Simulation summary

1. hexagonal ZrGe (P6$_3$/mmc, No. 194): optB88-vdW cell volume per atom 21.5 Å3/atom
2. orthorhombic MoTi$_2$Ge$_6$ (C222, No. 21), +0.5% equibiaxial strain in (001): r²SCAN density of states within about 0.2 eV of the Fermi energy 0.311 states/eV per atom, ΔE vs. the undeformed cell 0.773 meV atom⁻¹, half-trace of the in-plane stress tensor (compression negative) 1.542 GPa